Simulation summary

ScF$_{3}$(100) surface at its five-coordinated site, reaction Sc(CH3CN)* + CH3CN(g) → Sc(CH3CN)2* at a top Sc atom (originally bonded to 5 F), in-plane supercell area: 1.62 nm2 by rev-vdW-DF2//r²SCAN+rVV10 (remark: not checked against measurements; a state may be metastable; includes a rearrangement of the surface) => reaction energy of the ligand uptake step -0.31 eV